Ba2Sc2Cu13 (space group R3m), (0001) surface by DFT (r2SCAN) -> γ$_{surf}$ 0.2 J/m²
ZrIr$_{2}$Zn (space group Fm$\bar{3}$m), (110)-oriented surface by DFT (r2SCAN) -> γ$_{surf}$ 2.1 J/m²
CaCu5-type SrCu$_{5}$, (10$\bar{1}$0)-oriented surface by DFT (r2SCAN) -> γ$_{surf}$ 1.1 J/m²
Ti3InN (space group Pm-3m), (100) surface by DFT-PBE -> γ$_{surf}$ 1.6 J/m²
ReSiB$_{2}$P$_{3}$ (space group P6$_{3}$mc), (10$\bar{1}$0)-oriented surface by DFT (r2SCAN) -> γ$_{surf}$ 2.2 J/m²
Ba2PdAu (space group Pmn21), (001) surface by DFT (r2SCAN) -> γ$_{surf}$ 0.5 J/m²
Zr2HgPbN (space group P-3m1), (0001) surface by DFT (r2SCAN) -> γ$_{surf}$ 0.1 J/m²
CeIr2Be2 (space group I4/mmm), (112) surface by DFT (r2SCAN) -> γ$_{surf}$ 1.4 J/m²
Lu2Nb2CN3 (space group R-3m), (01-18) surface by DFT-PBE -> γ$_{surf}$ 1.2 J/m²
KH$_{4}$F$_{5}$ (space group I$\bar{4}$2m), (110)-oriented surface by r2SCAN+rVV10 -> γ$_{surf}$ 0.2 J/m²
cubic Hf3N4 (space group I-43d), (211) surface by DFT (r2SCAN) (remark: may be polar) -> γ$_{surf}$ 2.2 J/m²
KCoO$_{2}$ (space group R$\bar{3}$m), (10$\bar{1}$4)-oriented surface, non-spin-polarized by r2SCAN+rVV10 -> γ$_{surf}$ 0.8 J/m²